DFT results

| Formula | Symmetry | Case | Theory | Remark | Result |
|---|---|---|---|---|---|
| Cu2ZnHfO4 | P-3m1, #164 | - | r2SCAN meta-GGA | doubtful: it includes the strain energy of another functional's geometry | enthalpy of formation -1.63 eV per atom |
| ScAu2 | I4/mmm, #139 | - | DFT (PBEsol) | - | average DOS within approximately ±0.2 eV of the Fermi level 0.344 states/eV per atom; average vF 5.834 10⁵ m/s |
| WMo | Ama2 | - | MS2 | - | theoretical electronic band gap 0.00 eV |
| Fe3Co3S8 | R-3m, #166 | (0001) biaxial strain, ε∥ = +3%, ε⊥ = 0 | DFT-LDA | - | average DOS within approximately ±0.4 eV of the Fermi level 0.961 states/eV per atom; spin polarization near EF -29.96 %; max. atomic spin moment ms 1.620 Bohr magnetons |
| ordered InSe0.5S0.5 | - | isolated sheet, biaxial in-plane strain ε = +2.4% | DFT (PBEsol) | without LO-TO splitting | highest phonon wavenumber at q = 0 (without LO–TO splitting) 257 cm-1 |
| Bi3AsSe6 | - | isolated sheet, uniaxial strain of +4.8% parallel to the shortest primitive vector | DFT (PBE) | - | electron effective mass m* 0.12 m_0 |
| WGe2SiO8 | Immm, #71 | ε_biax = -2.4% in the (001) plane | DFT (PBE) | - | maximum first-shell O–neighbour separation r_max 1.998 angstrom; (001) out-of-plane strain 0.814 % |
| ordered AlSe0.5S0.5 | - | isolated sheet | PBEsol+D3(BJ)-ATM+SOC | without LO-TO splitting | highest phonon wavenumber at q = 0 (without LO–TO splitting) 483 cm-1 |
| ScYN2 | P4/mmm, #123 | at the lattice parameters of ScInN2 | r2SCAN meta-GGA | - | bulk elastic modulus 261 GPa |
| CdCuSn2O6 | R3 | - | MACE-MPA-0 (machine-learned potential) | - | mean atomic volume 12.6 Å3/atom |
| RuRh3Co2 | C2/m, #12 | ε_biax = +2.4% in the (001) plane | DFT (PBEsol) | - | unit-cell edge length a 4.648 angstrom; length of lattice vector b 8.021 angstrom; lattice parameter c 4.446 angstrom; density ρ 11.27 g/cc; average nearest-neighbor distance 2.586 angstrom; min. Ru–1NN distance 2.571 angstrom |
| MnNi2P | Fm-3m, #225 | - | DFT (PBE) | - | net magnetic moment μ 1.00 μ_B/atom |